First-principles data

Formula; Symmetry; System; Functional; Remark; Work function [eV]
orthorhombic Ti3Ta(100) slab; #44; 4.2 Å thick film; r2SCAN+D3(BJ)-ATM+SOC; -; 3.49
half-Heusler ZrIrAs(110) slab; -; 17.2 Å thick film; r²SCAN; -; 3.87
rhombohedral Ru2IrCo4(11-20) slab; #160; 3.9 Å thick film; r²SCAN; doubtful; 4.34
tetragonal Ti5Au2Al(100) slab; #139; 8.0 Å thick film; GGA-PBEsol; -; 4.11